the aqueous half-reaction [Ru(NH3)3(H2O)4]⁴⁺ + e⁻ ⇌ [Ru(NH3)3(H2O)3]³⁺ + H2O / LC-ωPBE-D3(BJ)/SMD//B3LYP-D4 with no outer waters and a literature proton hydration energy (remark: the same calculation in ωB97M-V/SMD missed its lab check; the method's mean absolute error on like measurements is 0.44 V) / standard potential E° vs. SHE 3.23 V
the aqueous half-reaction [WF5(OH)] + e⁻ ⇌ [WF5(OH)]⁻ / ωB97M-V/SMD//B3LYP-D4 with no outer waters and a literature proton hydration energy (remark: this method missed its lab check; the method's mean absolute error on like measurements is 0.49 V) / standard potential E° vs. SHE 0.68 V
[Cu(HO2)(H2O2)(O2)(H2O)]/[Cu(HO2)3(H2O)]⁻ couple in aqueous solution, ligand, in any protonation state: peroxide / ωB97M-V/SMD//B3LYP-D4 with no outer waters and a literature proton hydration energy (remark: this method missed its lab check; the method's mean absolute error on like measurements is 0.49 V; a ligand is largely a radical, so the oxidation state is only formal) / standard potential E° vs. SHE 0.64 V
aqueous half-reaction [Ir(NH3)4(H2O)2]⁴⁺ + e⁻ ⇌ [Ir(NH3)4(H2O)2]³⁺ / PBE0-D3(BJ)/SMD//B3LYP-D4 with 12 explicit outer waters (remark: the method's mean absolute error on like measurements is 0.19 V; a structure keeps a stray imaginary mode; a species often fell apart among outer waters) / standard potential E° vs. SHE 1.98 V
half-cell reaction [Cu(C5H8NO2)(H2O)4]⁺(aq) + e⁻ ⇌ [Cu(C5H8NO2)(H2O)](aq) + 3 H2O in water, ligand, in any protonation state: L-prolinate / LC-ωPBE-D3(BJ)/SMD//B3LYP-D4 with no outer waters and a literature proton hydration energy (remark: the same calculation in ωB97M-V/SMD missed its lab check; the method's mean absolute error on like measurements is 0.44 V) / standard potential E° vs. SHE 0.32 V
[TiF(OH)4(H2O)]⁻ + H⁺ + e⁻ ⇌ [TiF(OH)3(H2O)2]⁻ couple in water / PBE0-D3(BJ)/SMD//B3LYP-D4 with 12 explicit outer waters (remark: the method's mean absolute error on like measurements is 0.19 V) / standard potential E° vs. SHE -0.43 V
1e⁻ reduction of aqueous [TiF3(H2O)3]⁺ / PBE0-D3(BJ)/SMD//B3LYP-D4 with no outer waters and a literature proton hydration energy (remark: the same calculation in ωB97M-V/SMD missed its lab check; the method's mean absolute error on like measurements is 0.38 V) / standard potential E° vs. SHE 0.06 V
electrode reaction [Cu(CH5N)(H2O)5]²⁺ + e⁻ = [Cu(CH5N)(H2O)3]⁺ + 2 H2O in aqueous solution, ligand, in any protonation state: methylamine / PBE0-D3(BJ)/SMD//B3LYP-D4 with no outer waters and a literature proton hydration energy (remark: the same calculation in ωB97M-V/SMD missed its lab check; the method's mean absolute error on like measurements is 0.38 V) / standard potential E° vs. SHE 0.47 V
[Co(C3H4N2)(H2O)5]³⁺/[Co(C3H4N2)(H2O)5]²⁺ redox couple in water, ligand, in any protonation state: imidazole / PBE0-D3(BJ)/SMD//B3LYP-D4 with no outer waters and a literature proton hydration energy (remark: the same calculation in ωB97M-V/SMD missed its lab check; the method's mean absolute error on like measurements is 0.38 V; a species may have a lower form) / standard potential E° vs. SHE 2.52 V
2-electron reduction of aqueous [AsO3(C6H5O2)]²⁻, with uptake of 2 H⁺, to [AsO(C6H4O2)(OH)]²⁻ and H2O, ligand, in any protonation state: catecholate / ωB97M-V/SMD//B3LYP-D4 with 12 explicit outer waters (remark: the method's mean absolute error on like measurements is 0.19 V) / standard potential E° vs. SHE 0.34 V
1e⁻ reduction of aqueous [Ru(HO2)3(H2O)3]⁺, ligand, in any protonation state: peroxide / r²SCAN-D4/SMD//B3LYP-D4 with 12 explicit outer waters (remark: the method's mean absolute error on like measurements is 0.30 V) / standard potential E° vs. SHE 0.33 V
aqueous [WO2F2(H2O)2] + H⁺ + e⁻ ⇌ [WOF2(OH)(H2O)2] / PBE0-D3(BJ)/SMD//B3LYP-D4 with no outer waters (remark: the same calculation in ωB97M-V/SMD missed its lab check; the method's mean absolute error on like measurements is 0.38 V) / standard potential E° vs. SHE -0.54 V
electrode reaction [Cu(NH2OH)3(H2O)3]²⁺ + e⁻ = [Cu(NH2OH)3]⁺ + 3 H2O in aqueous solution, ligand, in any protonation state: hydroxylamine / ωB97M-V/SMD//B3LYP-D4 with 12 explicit outer waters (remark: the method's mean absolute error on like measurements is 0.19 V; a species may have a lower form) / standard potential E° vs. SHE 0.06 V
[Mn(NH3)5(H2O)]³⁺/[Mn(NH3)5(H2O)]²⁺ redox couple in water / LC-ωPBE-D3(BJ)/SMD//B3LYP-D4 with no outer waters and a literature proton hydration energy (remark: the same calculation in ωB97M-V/SMD missed its lab check; the method's mean absolute error on like measurements is 0.44 V) / standard potential E° vs. SHE 0.98 V
2-electron reduction of aqueous [TeOF5(OH)]²⁻, with uptake of 2 H⁺, to [TeF5(OH)]²⁻ and H2O / r²SCAN-D4/SMD//B3LYP-D4 with 12 explicit outer waters (remark: the method's mean absolute error on like measurements is 0.30 V) / standard potential E° vs. SHE 1.25 V